First-principles data

IrH(PF3)* -> Ir(PF3)* + H* on IrSi(011) with Si termination, in the b < a < c setting / RPBE//rev-vdW-DF2 (remark: this method puts whole depositions too far uphill) / surface reaction energy ΔE, each adsorbate in its own cell: 0.37 eV
PtSi (amorphous), liquid-quenched, without atomic vibrations / PBEsol + Kubo-Greenwood (remark: the same calculation in r2SCAN missed its lab check on glasses; a learned potential made the glass) / ρ0: 205 μΩ cm